Computed values

Formula; Case; Theory; Remark; Relative energy ΔE referenced to 0.5 perovskite SrTiO3 and 0.5 perovskite LaScO3 [meV per formula unit]
a (001) superlattice of perovskite SrTiO3 and LaScO3; 1 and 1 cation planes in turn, stress-free; r2SCAN+rVV10; not checked against measurements; 92.9